Computed values

r2SCAN+rVV10 gives F$_{8}$SbV in P-1 (remark: the magnetic order is undecided) a total magnetic moment per atom of 0.2 μB per atom.
hybrid DFT (HSE06) predicts that La$_{2}$MnO$_{6}$Sr in P2$_{1}$/m has a theoretical E$_{g}$^dir of 2.64 eV and a ρ of 6.35 g/cm³.